Within rev-vdW-DF2, Ni/Si-terminated NiSi(111) with one Ni atom 0.3 Å below the surface replaced by Sc (lattice parameters b < a < c, Sc moves off the lattice site on relaxation) (remark: a host atom moved far off its site) is found to have a Sc height above the topmost atoms of the clean surface of -0.15 Å, a deviation of the scandium atom from the regular lattice position of 1.36 Å, a distance from the scandium atom to its nearest silicon neighbor of 2.58 Å, a distance from the scandium atom to its nearest nickel neighbor of 2.86 Å, a Bader net atomic charge Q(Sc) of 1.38 e and a maximal displacement magnitude among host atoms of 1.28 Å.